{"formula": "rhombohedral AlSc₂Y₂N₅", "sg": "R3m", "case": "ε_[11̄00] = +1%, uniaxial", "xc": "HSE06 hybrid DFT", "volume [Å^3/atom]": 12.0}
{"formula": "Ta5Pb", "sg": "Cmmm", "xc": "DFT (PBEsol)", "volume [Å^3/atom]": 18.4}
{"formula": "tetragonal CuPdSi₂", "sg": "P4/mmm", "xc": "DFT (PBEsol)", "volume [Å^3/atom]": 13.2}
{"formula": "Zn2SnSiSbAs3", "sg": "P1", "xc": "SevenNet-l3i5 (machine-learned potential)", "volume [Å^3/atom]": 25.8}
{"formula": "rhombohedral ordered In₀.₇₅Al₀.₂₅P₀.₇₅Sb₀.₂₅", "sg": "R3m", "xc": "HSE06 hybrid DFT", "volume [Å^3/atom]": 26.4}
{"formula": "monoclinic Li₂SiTe₃", "sg": "Cc", "xc": "DFT (PBEsol)", "volume [Å^3/atom]": 28.6}
{"formula": "hexagonal CoTiSi", "sg": "P6̄2m", "xc": "OFR2", "volume [Å^3/atom]": 12.6}
{"formula": "orthorhombic TaZr₃N₄", "sg": "Pmm2", "xc": "r²SCAN+SOC", "volume [Å^3/atom]": 11.6}